We ran r2SCAN on CaSc2Te4 (P2/m) and found that its ion-clamped dielectric constant (r²SCAN) is 8.73. When Zr4NbC5 (I4/mmm) is calculated with r2SCAN, the line resistivity at 8 nm linewidth and 300 K (square cross-section, r2SCAN with any spin-orbit coupling correction) is 30.2 μΩ cm, the Drude relaxation time at room temperature (r2SCAN, with any spin-orbit correction) is 9.7 fs, the r2SCAN Ziman electron-phonon resistivity at 77 K, SOC-corrected where applicable is 2.82 μΩ cm, the r2SCAN plasma energy including any spin-orbit correction is 4.35 eV, the temperature coefficient of the phonon-limited resistivity at room temperature is 0.440 % per K and the maximum-to-minimum directional resistivity ratio from r2SCAN with any spin-orbit coupling correction is 1.34.